Simulation summary

HfO₂-on-SiO₂ dielectric stack on the (110) surface of silicon, O atom (bonded to 1 Si at 1.62 Å and 1 Hf at 2.06 Å with an angle of 137°; 2.1 Å from the defect's centre; 0.3 Å into the amorphous HfO2 from the SiO2/HfO2 interface nearest the channel's upper face) at an O vacancy (charge +2; 0.9 Å into the amorphous HfO2 from the SiO2/HfO2 interface nearest the channel's upper face) in a stack by HSE06 ΔSCF (remark: atoms' shifts narrowly missed their lab check; one small model of the interface; includes a wider rearrangement of the stack) => O 1s chemical shift relative to the same atom in the absence of the defect 0.09 eV
bare W(110), O atom (bonded to 3 W of the surface) of reacted SOCl2 (split into S (on W), O (on W) and 2 × Cl (on W)), coverage 0.88 per nm² by r2SCAN ΔSCF on r2SCAN+rVV10 geometries (remark: not checked against measurements; other products may be lower) => ΔBE(O 1s) vs. O bonded to S in SOCl₂(g) (adsorbate-free surface work function Φ added) -3.71 eV, O 1s BE shift, initial-state part (adsorbate-free surface WF added, reference: O bonded to S in gas-phase SOCl₂) -0.14 eV, O 1s BE shift due to final-state effects, referenced to O bound to S in SOCl₂ vapor (WF of the adsorbate-free surface added to the BE) -3.57 eV
gaseous trifluoroacetic acid (CF3COOH), O atom (bonded to C), isolated molecule by all-electron r2SCAN ΔSCF on r2SCAN+rVV10 geometries => ΔE_B(O 1s) relative to O bound to 2 H in H₂O(g) -0.49 eV
aminated m-HfO₂(001) (3.8 μ-NH₂ nm⁻², 3.8 μ-OH nm⁻²), O atom (bonded to C, and to Hf of the surface; accepting an H bond from O) of intact adsorbed acetylacetone (enol), adsorption density 0.95 nm⁻² by HSE06 ΔSCF on r2SCAN+rVV10 geometries (remark: not checked against measurements; the surface is metastable, as it has a lower form; at best metastable, as a reacted form is lower) => core-level shift (CLS) of O 1s with respect to O bound to C in the free acetylacetone molecule -0.34 eV
anatase TiO₂(001) hydroxylated to 4.7 terminal OH groups/nm², O atom (bonded to P, and to Ti of the surface) of intact adsorbed BuPO3H2, adsorption density 0.78 nm⁻² by PBEsol ΔSCF on r2SCAN+rVV10 geometries (remark: not checked against measurements; the real surface's full reconstruction is left out) => core-level O 1s binding-energy shift (relative to O bonded to P in gaseous BuPO3H2) 0.17 eV
SiO₂ on Si₀.₇₅Ge₀.₂₅(001) biaxially strained to the Si lattice constant, O atom (bonded to 2 Si at 1.61 to 1.67 Å with an angle of 131°; 3.1 Å from the defect's centre; 1.5 Å into the amorphous SiO2 from the interface) at a Si dangling bond (backed by two Si and one Ge, a centre of the Pb family) (charge -1; 0.7 Å into the Si0.75Ge0.25 from the interface) in a stack by r2SCAN ΔSCF on HSE06 geometries (remark: atoms' shifts narrowly missed their lab check; one small model of the interface; the alloy is an ordered stand-in) => O 1s chemical shift relative to the same atom in the absence of the defect -0.67 eV
amorphous Ga-Zn mixed oxide with a molar Ga-to-Zn ratio of 1:5, O atom (neighbours Zn at 1.80 Å (which has 3 O), Ga at 1.91 Å (4 O), Zn at 2.08 Å (4 O); 2.21 Å from the defect) at an O vacancy (charge +2; the missing O was bonded to 1 Ga and 3 Zn; nearest metals Ga at 2.0 Å, Zn at 2.1 Å, Zn at 2.6 Å, Zn at 2.7 Å and Ga at 3.2 Å) by r2SCAN ΔSCF (remark: not checked against measurements; a learned potential made the glass; without the cell's charged background, about 0.2 eV higher per unit of positive charge) => O 1s BE shift vs. mean O BE of the defect-free film 0.87 eV
amorphous Al₂O₃ capped with amorphous HfO₂, O atom (bonded to 3 Al at 1.75 to 1.93 Å; 1.2 Å from the defect's centre; 3.1 Å into the amorphous Al2O3 from the interface) at an O vacancy (charge +2; 3.1 Å into the amorphous Al2O3 from the interface) in a stack by HSE06 ΔSCF (remark: atoms' shifts narrowly missed their lab check; one small model of the interface; atoms move off their sites; the defect has rebonded away from its first site) => O 1s chemical shift relative to the same atom in the absence of the defect 1.35 eV
amorphous In-Ga mixed oxide with a molar In-to-Ga ratio of 1:2, O atom (of those within 4 Å) whose 1s level changes most at an O vacancy (charge +2) by HSE06 ΔSCF on r2SCAN geometries (remark: not checked against measurements; a learned potential made the glass; without the cell's charged background, about 0.2 eV higher per unit of positive charge; some sites include a lasting rearrangement of the glass) => O 1s core-level shift (CLS) averaged over 37 sites and referenced to the mean O binding energy in the defect-free film 0.39 eV, lowest O 1s core-level shift among 37 sites, relative to the mean O 1s binding energy of the defect-free film -0.62 eV, O 1s core-level binding energy shift relative to the O average in the defect-free film (maximum over 37 sites) 1.17 eV, site-averaged O 1s CLS in 3-fold gallium coordination (8 sites, site BE minus mean O BE in the defect-free film) 0.75 eV, mean O 1s binding-energy shift of the 5 sites coordinated by 2 In and 1 Ga, referenced to the mean for O in the defect-free film -0.01 eV, mean O 1s binding-energy shift of the 6 sites coordinated by 2 In and 2 Ga, referenced to the mean for O in the defect-free film 0.47 eV
A-type La₂O₃, (Zr_La–Oᵢ) defect complex, charge +1, on the O site with 6 La at 2.73 Å, atom: O with 1 O at 1.47 Å, 1 Zr at 2.27 Å and 3 La at 2.50 to 3.11 Å, part of the defect by PBEsol ΔSCF on r2SCAN geometries (remark: such values missed their lab check) => O 1s core-level binding energy shift relative to the average over O sites in the perfect crystal 2.84 eV
amorphous Al₂O₃ capped with amorphous ZrO₂, O atom (bonded to 3 Al at 1.81 to 1.83 Å; 2.4 Å from the defect's centre; 3.9 Å into the amorphous Al2O3 from the other interface) at an O vacancy (charge 0; 5.2 Å into the amorphous Al2O3 from the interface) in a stack by HSE06 ΔSCF (remark: atoms' shifts narrowly missed their lab check; one small model of the interface; includes this model's interface dipole) => O 1s XPS peak shift toward higher binding energy from the average position inside the amorphous ZrO₂ before the defect is introduced 0.98 eV
(101)-oriented α-cristobalite SiO₂ with surface concentrations of 2.4 × 10¹⁴ OSi(CH3)3/cm² and 2.4 × 10¹⁴ OH/cm², O atom (in CH2O; bonded to C, and to Si of the surface; accepting an H bond from O) of reacted HCHO (turned into C2H5O (with CH3 from the slab, on Si)), adsorption density 0.61 nm⁻² by PBEsol ΔSCF on r2SCAN+rVV10 geometries (remark: not checked against measurements; one of several forms of this termination; other products may be lower) => chemical shift ΔE_b of the oxygen 1s binding energy relative to oxygen bonded to carbon in HCHO vapour -2.37 eV
amorphous 2:1:3 indium-gallium-zinc oxide, O atom (neighbours Ga at 1.86 Å (which has 4 O), Zn at 1.96 Å (4 O), Zn at 2.05 Å (4 O), In at 2.26 Å (6 O)), defect-free, melt-quenched sample 3 by r2SCAN ΔSCF (remark: not checked against measurements; a learned potential made the glass) => O 1s BE shift vs. mean O BE of the defect-free film 0.61 eV
Ir(111) with one fcc-bound O atom per four top-layer Ir atoms (2×2 periodicity), O atom (in Cl3MoO; bonded to Mo, and to Ir of the surface) of reacted MoOCl4 (split into Cl3MoO (on Ir and O) and Cl (on Ir)), adsorption density 0.98 nm⁻² by RPBE ΔSCF on r2SCAN+rVV10 geometries (remark: not checked against measurements; other products may be lower) => ΔBE(O 1s) vs. O bonded to Mo in MoOCl₄(g) (adsorbate-free surface work function Φ added) -3.09 eV
amorphous SiO2 between TaN(001) electrodes with 4.0 more O per nm², added O atom (bonded to 4 Ta at 2.04 to 2.10 Å; 3.3 Å into the electrode from the electrode's outer plane) at interstitial O (3.3 Å into the electrode from the electrode's outer plane) in a stack by PBEsol ΔSCF on r2SCAN geometries (remark: atoms' shifts narrowly missed their lab check; one small model of the interface; includes a wider rearrangement of the stack; the shift's zero is unsure by a few tenths of an eV; includes this model's interface dipole) => O 1s CLS vs. the mean BE 3–5.5 Å from the metal in defect-free a-SiO₂ -1.05 eV, frozen-orbital (initial-state) contribution to the O 1s BE shift relative to the mean line of defect-free amorphous SiO₂ at 3–5.5 Å from the metal 0.96 eV, final-state (screening) contribution to the O 1s binding-energy shift with respect to the mean peak position 3–5.5 Å from the metal in amorphous SiO₂ without the defect -2.01 eV
amorphous In-Ga oxide (In:Ga = 3:1), O atom (of a hydroxyl; neighbours In at 2.25 Å (which has 6 O), In at 2.25 Å (6 O), In at 2.63 Å (6 O); H at 0.972 Å; 0.97 Å from the defect) at interstitial H (charge +1; as a hydroxyl; nearest metals Ga at 2.5 Å, In at 2.5 Å, In at 2.6 Å, In at 2.6 Å and In at 3.1 Å) by r2SCAN ΔSCF (remark: a learned potential made the glass; without the cell's charged background, about 0.2 eV higher per unit of positive charge) => O 1s BE shift vs. mean O BE of the defect-free film 1.54 eV
α-GaN, (Li_Ga–O_N) defect complex, charge -1, atom: O with 3 Ga at 1.94 to 1.95 Å and 1 Li at 2.12 Å, part of the defect by HSE06 ΔSCF on r2SCAN geometries (remark: such values missed their lab check) => O 1s core-level binding energy shift relative to substitutional O on the N site in charge state +1 -1.30 eV
hydroxylated monoclinic ZrO2(-111), with 4.5 bridging OH per nm², O atom (bonded to C, and to Zr of the surface) of intact adsorbed tBuCOOH, coverage 0.75 per nm² by HSE06 ΔSCF on r2SCAN+rVV10 geometries (remark: not checked against measurements; at best metastable, as a reacted form is lower) => core-level O 1s binding-energy shift (relative to O bonded to C in gaseous tBuCOOH) -0.70 eV
amorphous In-Ga-Zn oxide (In:Ga:Zn = 1:2:1), O atom (neighbours Ga at 1.85 Å (which has 4 O), Ga at 1.92 Å (5 O), In at 2.06 Å (4 O)), defect-free, quenched sample 6 by HSE06 ΔSCF on r2SCAN geometries (remark: not checked against measurements; a learned potential made the glass) => O 1s BE shift vs. mean O BE of the defect-free film 0.05 eV
Al₂O₃/4H-SiC(0001), O atom (bonded to 3 Al at 1.76 to 1.89 Å; 3.9 Å from the defect's centre; 4.3 Å into the amorphous Al2O3 from the interface at the C face (000-1) of 4H-SiC) at an O vacancy (charge 0; 2.1 Å into the amorphous Al2O3 from the interface at the C face (000-1) of 4H-SiC) in a stack by HSE06 ΔSCF (remark: atoms' shifts narrowly missed their lab check; one small model of the interface) => O 1s chemical shift relative to the same atom in the absence of the defect 0.13 eV
amorphous 3:2:1 indium-gallium-zinc oxide, O atom (neighbours Zn at 1.99 Å (which has 4 O), In at 2.07 Å (6 O), In at 2.11 Å (6 O), In at 2.61 Å (5 O); 2.44 Å from the defect) at interstitial H (charge -1; as H on metal; nearest metals In at 1.8 Å, In at 1.9 Å, Zn at 3.0 Å, In at 3.2 Å and Ga at 3.2 Å) by r2SCAN ΔSCF (remark: not checked against measurements; a learned potential made the glass; usually not the lowest form at this charge; includes a lasting rearrangement of the glass; without the cell's charged background, about 0.2 eV higher per unit of positive charge) => O 1s BE shift vs. mean O BE of the defect-free film -0.20 eV
amorphous In-Zn mixed oxide with a molar In-to-Zn ratio of 5:1, O atom (neighbours Zn at 1.92 Å (which has 4 O), In at 2.05 Å (5 O), In at 2.12 Å (5 O); 2.47 Å from the defect) at an O vacancy (charge +2; the missing O was bonded to 3 In; nearest metals In at 2.2 Å, In at 2.4 Å, In at 2.7 Å, Zn at 2.9 Å and In at 3.4 Å) by LAK ΔSCF on r2SCAN geometries (remark: not checked against measurements; a learned potential made the glass; without the cell's charged background, about 0.2 eV higher per unit of positive charge) => O 1s BE shift vs. mean O BE of the defect-free film 0.36 eV
amorphous-phase In₂O₃, O atom (neighbours In at 2.16 Å (which has 5 O), In at 2.19 Å (5 O), In at 2.24 Å (5 O); 2.52 Å from the defect) at an O vacancy with one H 3.3 Å away (charge -1; as H on metal; the missing O was bonded to 3 In; the metals nearest to the vacant site are In at 1.4 Å, In at 1.9 Å, In at 2.3 Å, In at 3.1 Å and In at 3.8 Å) by r2SCAN ΔSCF (remark: not checked against measurements; a learned potential made the glass; metals trap two of the electrons, and in HSE06 such forms are almost never as stable as charge +1; without the cell's charged background, about 0.2 eV higher per unit of positive charge) => O 1s BE shift vs. mean O BE of the defect-free film -1.20 eV
argutite (GeO₂), Au_Ge, charge +1, atom: O with 2 Ge at 1.88 to 1.93 Å and 1 Au at 1.97 Å, 2.0 Å from the defect by HSE06 ΔSCF on r2SCAN geometries (remark: such values missed their lab check) => ΔBE(O 1s) vs. defect-free bulk 0.63 eV